CsGdSe$_2$ (space group #166) by hybrid DFT (HSE06) -> computed least direct gap 2.72 eV
Os$_3$AlSi$_2$ (space group #123) by DFT (r2SCAN) -> resistivity times mean free path along worst axis 11.3 ×10⁻¹⁶ Ω m²
cubic perovskite strontium lithium hydride by DFT (r2SCAN) -> field gradient Vzz (Li) 0.00 ×10²¹ V/m², field gradient Vzz (Sr) 0.00 ×10²¹ V/m², field gradient Vzz (H) 0.174 ×10²¹ V/m², field gradient's asymmetry (H) 0.00, quadrupole coupling size (H) 0.012 MHz, highest NQR line (H) 0.009 MHz
Sr$_3$In$_2$O$_5$F$_2$ (space group #139) by DFT (r2SCAN) -> electrons per atom (filled shells, In 5s) 0.5, band centre from the valence band top (filled shells, In 5s) -5.52 eV, electrons per atom (filled shells, In 5p) 0.7, band centre from the valence band top (filled shells, In 5p) -3.42 eV, electrons per atom (filled shells, O 2p) 5.1, band centre from the valence band top (filled shells, O 2p) -1.99 eV
C$_{21}$H$_{10}$BrClMnNO$_4$ (space group #2) by r2SCAN+rVV10 -> field gradient Vzz (N) -5.42 ×10²¹ V/m², field gradient's asymmetry (N) 0.11, quadrupole coupling size (N) 2.68 MHz, highest NQR line (N) 2.08 MHz, field gradient Vzz (Mn) 3.23 ×10²¹ V/m², field gradient's asymmetry (Mn) 0.97
La2Ni8P (space group Amm2) by DFT (r2SCAN) (remark: metallic, and in good metals electrons carry most of the heat) -> bulk over shear modulus 2.61, longitudinal sound speed 5.13 km/s, transverse sound speed 2.58 km/s, mean sound speed 2.90 km/s, Debye temperature 354 K, minimum lattice thermal conductivity 0.97 W/(m K)
Sc$_4$ZrIn$_3$ (space group #139) by DFT (r2SCAN) -> electrons per atom (filled shells, In 5p) 2.6, band centre from the Fermi level (filled shells, In 5p) -2.34 eV
Mn2Fe3Ga3 (space group Pmmm) by DFT (r2SCAN) -> electrons per atom (filled shells, Ga 4p) 2.6, band centre from the Fermi level (filled shells, Ga 4p) -4.10 eV
TiCoGe (space group #189) by DFT (r2SCAN) -> log moment slope with log volume 2.06, hydrostatic bulk modulus 166 GPa
CaAg$_2$Ge (space group #129) by DFT (r2SCAN) -> absorption of a small sphere in water (400 to 700 nm) 16 μm²/μm³, absorption of a small sphere in water (700 to 1350 nm) 2.2 μm²/μm³
SrPdAs (space group #109) by DFT (r2SCAN) -> interband ε2 (3 eV) 6.6, interband ε2 (5 eV) 6.2
LaAuS$_2$ (space group #12) by r2SCAN+rVV10 -> shear modulus 11.4 GPa, Young's modulus 31.4 GPa, Poisson ratio 0.38, density 6.05 g/cm³, hydrostatic bulk modulus 29.9 GPa, universal anisotropy index 24
Li$_3$Ba$_2$TaN$_4$ (space group #15) by r2SCAN + SOC -> valence spin splitting 0.00 meV, valence spin splitting coefficient α 0.00 eV Å, conduction spin splitting 0.00 meV, conduction spin splitting coefficient α 0.00 eV Å
Na2Mn2VTe6 (space group C2/m) by r2SCAN+rVV10 -> states at Fermi level with spin-orbit coupling 0.42 per eV per atom
SRO (SrRuO$_3$) (space group #12) by r2SCAN shifted to the HSE06 gap -> refractive index at long wavelengths 2.84, electronic permittivity 8.04, refractive index at 589 nm 3.66, birefringence at long wavelengths 1.129, birefringence at 589 nm 2.321, onset of direct absorption at 1 per μm 1.85 eV
Ti$_4$As$_3$ (space group #220) by DFT (r2SCAN) -> interband ε2 (0.5 eV) 61, interband ε2 (0.75 eV) 52, interband ε2 (1 eV) 36, interband ε2 (1.25 eV) 32, interband ε2 (1.5 eV) 28, interband ε2 (2 eV) 13